Computed values

formula; case; functional; E_LUMO − E_vac of the slab after reaction, with any gaseous byproduct removed [eV]
(101) face of α-cristobalite (SiO₂) bearing 4.9 single silanols (≡Si–OH) per square nanometre; "reaction O-AlMeCl* + H → O-AlCl* + CH4 (ligand's removal by a hydrogen atom; following O-H* + AlMe2Cl → O-AlMeCl* + CH4; the grafted Al is bonded to one O and one OH of the surface), periodic cell with a 1.63 nm² cross section"; HSE06-D3(BJ)//r2SCAN+rVV10; -2.64